DFT results

Formula; Space group; Case; Theory; Result
BCoPt; No. 43; -; r2SCAN; D(E_F) 0.51 per eV per atom
HfPdCuSi2; I-4m2; -; r2SCAN; "3p orbital population per Si atom (occupied states) 3.1; band center ε_3p − E_F of occupied Si states -4.50 eV"
F6HKRh; No. 1; -; r2SCAN; net magnetization 0.11 Bohr magnetons per atom
FeRuSb4; No. 10; -; r2SCAN; "3d orbital population per Fe atom (occupied states) 7.0; band center ε_3d − E_F of occupied Fe states -1.99 eV; 4d orbital population per Ru atom (occupied states) 7.6; band center ε_4d − E_F of occupied Ru states -2.42 eV; 5s orbital population per Sb atom (occupied states) 1.7; band center ε_5s − E_F of occupied Sb states -9.47 eV"
In5MgSn; No. 123; -; r2SCAN; calculated band-gap energy (incl. SOC) 0.00 eV
Cl6CsDyMn; No. 149; -; r2SCAN+U+rVV10; "energy separation between the spin-up and spin-down valence band maxima 1.05 eV; fully spin-polarised energy range at the bottom of the conduction band 0.06 eV"
C6ScTi5; No. 12; -; r2SCAN; "average partial charge on scandium by Bader partitioning 1.69 e; average partial charge on titanium by Bader partitioning 1.79 e; average partial charge on carbon by Bader partitioning -1.77 e"
Cd4Pt2Sr; No. 136; -; r2SCAN; "5d orbital population per Pt atom (occupied states) 9.5; band center ε_5d − E_F of occupied Pt states -2.77 eV; 4d orbital population per Cd atom (occupied states) 10; band center ε_4d − E_F of occupied Cd states -9.12 eV"
Cs2O4S; No. 62; -; r2SCAN; "elastic stiffness C11 38.5 GPa; elastic stiffness C12 19.2 GPa; elastic stiffness C13 18.8 GPa; elastic stiffness C22 46.6 GPa; elastic stiffness C23 19.7 GPa; elastic stiffness C33 43.1 GPa"
Ga5Sn; No. 65; -; r2SCAN; density ρ 6.56 g/cc
K4Sn3Se8; Ccce; 119Sn Mössbauer spectrum; r2SCAN+rVV10; average Mössbauer isomer shift (IS) referenced to CaSnO3 or SnO2 1.61 mm/s
As2BaMgSr; No. 36; -; r2SCAN+rVV10 shifted to the HSE06 gap; "calculated absorption onset relative to the band gap 0.32 eV; energy at which direct absorption first reaches 10 per micrometre 2.47 eV; α_dir(589 nm) 3.0 per μm; theoretical maximum power conversion efficiency of a 0.5 μm thick solar cell from direct absorption 21.2 %"
YIrZn11; C2/m; -; r2SCAN; "orbital-resolved DOS at E_F for Y 4d (eV⁻¹ per Y atom) 0.93; orbital-resolved DOS at E_F for Ir 5d (eV⁻¹ per Ir atom) 0.58; orbital-resolved DOS at E_F for Zn 3d (eV⁻¹ per Zn atom) 0.009"
AuSc5Zn4; No. 123; -; r2SCAN; enthalpy of formation -0.50 eV/atom
LaZn11; No. 141; -; r2SCAN; "average partial charge on lanthanum by Bader partitioning 1.43 e; average partial charge on zinc by Bader partitioning -0.13 e"
CoFe4V5; No. 123; -; r2SCAN + SOC; "orbital contribution to the Co magnetic moment with spins oriented along the c axis 0.035 μB; Co orbital magnetic moment (spin quantization axis along a) 0.037 μB"
BaMnSrTe3; No. 62; -; r2SCAN+rVV10; "average atomic basin volume of barium from Bader analysis 28.4 Å3; average atomic basin volume of strontium from Bader analysis 21.2 Å3; average atomic basin volume of manganese from Bader analysis 16.1 Å3; average atomic basin volume of tellurium from Bader analysis 47.2 Å3"
C17H8Fe2O5; No. 2; -; r2SCAN+rVV10; "effective mass of holes in the [1−10] direction 6.5 m_0; hole eff. mass (3° from [110]) 22 m_0"
La2Mg4PdAg; Amm2; -; r2SCAN; bulk modulus B 52 GPa
Cr2O8TcU; No. 65; -; r2SCAN+U; "3d orbital population per Cr atom (occupied states) 4.0; centroid of the occupied Cr 3d PDOS (E_VBM = 0) -3.56 eV; 6d orbital population per U atom (occupied states) 1.6; centroid of the occupied U 6d PDOS (E_VBM = 0) -5.90 eV; 5f orbital population per U atom (occupied states) 2.4; centroid of the occupied U 5f PDOS (E_VBM = 0) -3.77 eV"
Ce4S22Y11; No. 12; -; r2SCAN; net magnetization 0.00 Bohr magnetons per atom
AgBi2SnSe4; P2/m; -; r2SCAN+rVV10; "orbital-resolved DOS at E_F for Ag 4d (eV⁻¹ per Ag atom) 0.012; orbital-resolved DOS at E_F for Bi 6s (eV⁻¹ per Bi atom) 0.005; orbital-resolved DOS at E_F for Bi 6p (eV⁻¹ per Bi atom) 0.58; orbital-resolved DOS at E_F for Sn 5s (eV⁻¹ per Sn atom) 0.020; orbital-resolved DOS at E_F for Sn 5p (eV⁻¹ per Sn atom) 0.44; orbital-resolved DOS at E_F for Se 4p (eV⁻¹ per Se atom) 0.093"
Rb2BaBi2O7; I4/mmm; -; HSE06; calculated band gap E_g 0.45 eV
Rh2SnV; No. 139; -; r2SCAN; "4d orbital population per Rh atom (occupied states) 8.4; band center ε_4d − E_F of occupied Rh states -2.71 eV; 3d orbital population per V atom (occupied states) 3.7; band center ε_3d − E_F of occupied V states -1.55 eV; 5s orbital population per Sn atom (occupied states) 1.3; band center ε_5s − E_F of occupied Sn states -8.48 eV"